First-principles data

SCAN+rVV10 predicts that an In dopant on a Cu site (In_Cu) in chalcopyrite AlCuSe2 (substituted fraction x = 1/10) (remark: doubtful: it includes the strain energy of another functional's geometry) has a substitutional energy of 1.7 eV. HSE06 predicts that Na4K3CsSe2Te2 (I4mm, #107) has a calculated E_gap of 2.9 eV. mBEEF predicts that Al7AgCa2 (P4mm, #99) has a mean density of states in a window of roughly ±0.4 eV centred on EF of 0.222 states/eV per atom. r²SCAN+SOC predicts that a Pb dopant on a Na site (Pb_Na) in LiNaS (P4/nmm, #129) (doped with 25% lead) (remark: doubtful: the moment doesn't fit the electron count, so bands are partly filled on this k-mesh) has a net μ_spin per cell of 0.662 μ_B, a maximum local spin moment of 0.192 μ_B and a max. abs. orbital moment on a single atom of 0.001 μ_B. HSE06 predicts that CdIn2SnAs3P (Cm) (remark: doubtful: it includes the strain energy of another functional's geometry) has a ΔH_mix relative to CdIn2SnAs4 (I-42m) and CdIn2SnP4 (I-42m) of 2.491 meV atom⁻¹. r2SCAN gives an In dopant on a Mg site (In_Mg) in Ni3Mg2As (P63/mmc, #194) (substituted fraction x = 1/12) a lattice parameter a of 4.993 angstrom, a unit-cell edge length c of 7.475 angstrom, a mean dopant-site bond length (CN = 16) of 2.888 angstrom and a relative change in volume per atom of 0.600 %. HSE06 predicts that CuCsFr3Br3 (Amm2, #38) has an electron band mass of 0.55 m0. HSE06 gives I substituting for Te (site 1 of 3) in Zn7S4Te3 (R3m) (1 in 9) (remark: doubtful) a calculated width of the largest electronic gap close to EF of 1.098 eV. PBEsol predicts that SnVGe (P3212, #153) has an incompressibility of 124 GPa. PET-OMat-S (machine-learned potential) gives Sr3MgHf2Zr2Sb8 (C2/m) a polycrystalline shear modulus in the Voigt-Reuss-Hill approximation of 22.60 GPa, a polycrystalline Young's modulus (Hill) of 59.03 GPa, a highest Gamma-point phonon wavenumber of the calculated cell of 175.6 cm-1, a ΔH_mix relative to Mg2HfZrSb4 (P2/m) and Sr2HfZrSb4 (P2/m) of 20.05 meV atom⁻¹, a Poisson's ratio (Hill) of 0.306 and a polycrystalline P-wave velocity of 3.563 km s⁻¹. r²SCAN+SOC predicts that a Mo5Ta2(10-11) slab (R-3m, #166) (3.8 Å thick film) has a specific surface energy of 3.2 J/m2. r2SCAN gives Sr3Ca4Zn (P4/mmm) a mean density of states in a window of roughly ±0.2 eV centred on EF of 1.147 states/eV per atom. MGGAC predicts that a neutral Al monovacancy (V_Al) (13-fold site) in Al4Co (I4/mmm, #139) (25-atom supercell) has a mean density of states in a window of roughly ±0.4 eV centred on EF of 0.362 states/eV per atom. BEEF-vdW predicts that a TlAsTe2(11-20) slab (R3m, #160) (10.4 Å thick film) (remark: doubtful: it includes the strain energy of another functional's geometry) has a specific surface energy of 0.2 J/m2. GAM predicts that FeSO4 (Pmn21, #31) (remark: not the ground state) has a maximum local spin moment of 3.655 μ_B. Experiment gives FeSO4 (orthorhombic, Cmcm) an ordered moment of 4.1 μB (for Fe, 4.2 K). GAM gives Cs2ZnSnTeSe3 (Cm) a volume per atom of 38 Å³ per atom. BLYP predicts that a Ga dopant on a Zn site (Ga_Zn) in Zn2RuY (I4/mmm, #139) (substituted fraction x = 1/16) has a mean density of states in a window of roughly ±0.4 eV centred on EF of 0.395 states/eV per atom. HSE06 predicts that the (001) surface of Cd2SiO4 (Fddd) (14.8 Å film) has an E_vac − E_CBM of 4.7 eV. B1WC gives an Ir dopant on a Si site (Ir_Si) in Si2CN4 (Aea2, #41) (doped with 12.5% iridium) a calculated width of the largest electronic gap close to EF of 1.612 eV, a calculated energy separation between the highest filled and lowest empty states of 1.612 eV, a net μ_spin per cell of 1 μ_B and a maximum local spin moment of 0.512 μ_B. PBEsol predicts that Au2SrGe2 (P4/nmm, #129) (remark: without LO-TO splitting) has a highest optical phonon frequency at Γ of 208 cm-1. PBEsol predicts that Sc substituting for Hf in HfGeO4 (P4/nbm) (1 in 8) has a net μ_spin per cell of 0.996 μ_B and a maximum local spin moment of 0.040 μ_B. PBEsol gives a neutral Y vacancy (next to 4 Pt and 8 Si) in Y2PtSi3 (Fmmm) (24-atom cell, from the pure elements) a defect formation energy of 4.5 eV. LDA gives a Zn3Cd2S4Se(100) slab (Imm2, #44) (7.9 Å thick film) a calculated E_gap of 1.9 eV. HSE06 gives an Al3AgTa2(10-10) slab (P63/mmc, #194) (4.5 Å thick film) a mean density of states in a window of roughly ±0.2 eV centred on EF of 0.702 states/eV per atom. r²SCAN+rVV10 predicts that the (10-10) surface of LaNi2Ga (P63/mmc) (3.6 Å film) (remark: doubtful: it includes the strain energy of another functional's geometry) has a specific surface energy of 1.7 J/m2. optB88-vdW predicts that neutral Ir on the Ni site (Ir_Ni) in NiIrCa (C2/m, #12) (36-atom supercell) has a mean density of states in a window of roughly ±0.4 eV centred on EF of 0.732 states/eV per atom. r²SCAN+SOC predicts that a Sb dopant on a P site (Sb_P) (site 5 of 6) in Nb3TaAsP3 (Cm, #8) (substituted fraction x = 1/12) (remark: doubtful: it includes the strain energy of another functional's geometry) has a substitutional energy of 2.6 eV. HSE06 predicts that a PtCs2F6(11-20) slab (P-3m1, #164) (6.2 Å thick film) has a calculated E_gap of 4.9 eV. PBEsol predicts that GaCd2AgTe4 (Pm, #6) has an average distance from Cd to its 4 nearest neighbors of 2.816 angstrom. r2SCAN gives Ni3PtFe3Mn (Imm2, #44) a mean density of states in a window of roughly ±0.4 eV centred on EF of 0.654 states/eV per atom, a spin polarisation in the vicinity of the Fermi level of -55.15 % and a maximum local spin moment of 3.483 μ_B. HSE06 gives SiN (Pnnm) a calculated E_gap of 2.7 eV. HSE12s predicts that the (11-20) surface of Cd3Zn2S2Te3 (R3m) (6.4 Å film) has an E_vac − E_CBM of 3.5 eV.